* CaMnF$_{6}$ (R$\bar{3}$, rhombohedral): DFT-LDA largest spin moment on one atom 2.627 μB
* Zr$_{2}$TiSiO$_{8}$ (Cmm2, orthorhombic): RS-DDH computed widest gap near the Fermi level 4.227 eV, computed gap between filled and empty levels 4.227 eV